Simulation summary

Calculations on the (110) surface of NiCoN in P4/mmm with r2SCAN yield a work function of 4.65 eV.
Calculations on NaErPd6O8 in No. 200 with r2SCAN (remark: 4f moments left out) yield a net magnetization of 0.00 μB/atom.
With r2SCAN, we obtain for Hf2Si3 in No. 115 an average surface energy γ_avg of the Wulff particle of 1.11 J/m^2, a largest {hkl} Wulff area fraction of 47 %, a flatness of the equilibrium crystal shape of 1.29, a degree of elongation of the equilibrium particle shape of 1, a sphericity of the Wulff shape of 0.87 and a formation energy at a particle size of 5 nm of -0.206 eV/atom.
Calculations on ZnSO4 in No. 33 with DD-r²SCANH with spin-orbit coupling yield a lowest direct band-to-band transition energy minus band gap in DD-r2SCANH of 0.00 eV.
With r2SCAN, we obtain for Fe5SiN6 in C2 (remark: the magnetic order is undecided) a maximum local magnetic moment of 3.25 μ_B, a net magnetization of 0.36 T, an absolute DOS spin polarization at E_F of 100 % and an energy change from FM to the most stable non-FM ordering of -510 meV per magnetic atom.
With r²SCAN+rVV10, we obtain for CsPaS3 in No. 221 a bulk modulus B of 70 GPa.
Calculations on HoIrPb in P-62m with r2SCAN yield a theoretical density of 14.45 g/cm^3 and an electronic density of states at the Fermi level N(E_F) of 0.52 per eV per atom.
Calculations on SiC in No. 26 with r2SCAN yield a net magnetization of 0.00 μB/atom.
With r2SCAN, we obtain for RhSnF7 in No. 20 a heat of formation of -2.23 eV/atom.
Calculations on Ca4Ni4MnO3(PO4)(P2O7)3 in No. 1 with r²SCAN+U yield a theoretical density of 3.69 g/cm^3.
Calculations on Hf2PtAuAlN in No. 156 with r2SCAN yield a bulk modulus B of 160 GPa.
With r²SCAN+rVV10, we obtain for CsHf25C20Sb10 in C2/m a theoretical density of 9.75 g/cm^3, a formation energy ΔE_cp relative to the most competing phases of 4 meV/atom, a cohesive energy E_c of 7.21 eV/atom and an electronic density of states at the Fermi level N(E_F) of 0.16 per eV per atom.